Calculated properties

Sr2FeO3F [P4/nmm], neutral Sr vacancy, site 2c at 0.25 0.25 0.38, Sr-rich by r2SCAN+U => ΔM_net 2 μ_B
α-GaN, Zn_Ga–v_Ga center by hybrid DFT (HSE06) (remark: Zn_Ga–v_Ga can rearrange into a lower defect) => trap level Et − Ev (-/2-) 1.67 eV, trap depth Ec − Et (-/2-) 1.53 eV, trap level Et − Ev (2-/3-) 2.20 eV, trap depth Ec − Et (2-/3-) 1.00 eV
CsErSiS4 [#19], (011) slab, top layer S (out of 3 S), then a half layer of Er, S, Si, 2 S (out of 3 S) and Cs, from the bulk band edges by hybrid DFT (HSE06) (remark: 4f levels left out) => IP 6.43 eV
TaNiP [#62], (001) slab, top layer Ta, then P by DFT (r2SCAN) => isotropic surface stress f (tensile positive) 3.1 N/m
Cs2LiLuCl6 [Fm-3m], (110) surface, ending in half a plane of Cl over Cs2LiLuCl2 by r2SCAN+rVV10 => occupied surface-state level above the bulk VBM 0.66 eV, isotropic surface stress f (tensile positive) 0.1 N/m
Cd4Te3Se [#215], v_Te, at the defect's most favorable μ limit by r2SCAN+rVV10 with HSE06 band edges (remark: further charges may be stable) => defect formation enthalpy with the Fermi energy at midgap 1.59 eV
GaAlP2 [#115], v_Al by r2SCAN with HSE06 band edges (remark: further charges may be stable) => trap level Et − Ev (3+/+) 0.63 eV, trap depth Ec − Et (3+/+) 1.65 eV, trap level Et − Ev (2-/3-) 1.73 eV, trap depth Ec − Et (2-/3-) 0.56 eV
ThPSe [#129], (102) slab, top layer ThP, then 2 Se by DFT (r2SCAN) => isotropic surface stress f (tensile positive) -0.7 N/m